DFT results

According to r2SCAN, without spin-orbit coupling, averaged at 300 K, chalcopyrite copper gallium sulfide has an average hole effective mass of 0.91 m₀. In experiments on it, the hole mass is 0.69 m_e (chalcopyrite).

At the r2SCAN meta-GGA level, Zr2MgC [P63/mmc, hexagonal] shows an average volume per atom of 19.1 A^3/atom.

At the r2SCAN+rVV10 level, AuGe2SbTe4 [Cmmm] shows an average C_abs/V of a small sphere in water (λ = 700–1350 nm) of 1.7 μm² per μm³ and an average C_abs/V of a small sphere in water (λ = 400–700 nm) of 5.8 μm² per μm³.

At the a calculation of effective masses (r2SCAN on HSE06's structure, without spin-orbit coupling) level, GaAlN2 [P3m1] shows a ⟨m_h*⟩ (r²SCAN) of 1.69 m₀, a conduction-band density of states effective mass of 0.25 m₀, an electron effective mass in the lightest direction of 0.25 m₀, a heaviest principal electron mass of 0.26 m₀, a splitting between the lowest and next conduction bands at the conduction band minimum of 2.84 eV and a hole density-of-states effective mass of 2.80 m₀.

At the a learned potential, quasi-harmonic to first order, on a structure that the potential relaxed and DFT didn't level, CaCu4P2 [P42/mnm] shows a direction-averaged linear CTE at 300 K (MLIP) of 16.2 ppm/K, a mean Grüneisen constant at 300 K using a machine-learned force field of 1.96, a thermal pressure coefficient at 300 K from a machine-learning potential of 5.22 MPa/K, a linear thermal expansion coefficient along the a axis at 300 K from a machine-learning potential of 14.6 ppm/K, a coefficient of thermal expansion in the b direction at 300 K calculated with a machine learning interatomic potential of 14.6 ppm/K and a thermal expansion coefficient along the c axis at 300 K from a machine-learned potential of 19.3 ppm/K.

According to r2SCAN+rVV10, CaPdSb [Pnma] has a density of 6.65 g/cm^3, a signed distance to the hull of all other phases (positive above) of -58 meV/atom, an atomisation energy per atom of 4.17 eV atom⁻¹ and a Fermi-level density of states of 0.44 per eV per atom.

According to r2SCAN with the coupling to phonons, RhBe [Pm-3m] has a γ (r2SCAN) of 4.03 mJ/(mol K²).

At the HSE06 hybrid DFT level, CdCsP [P-6m2, hexagonal] shows a net magnetization of 0.00 μB/atom.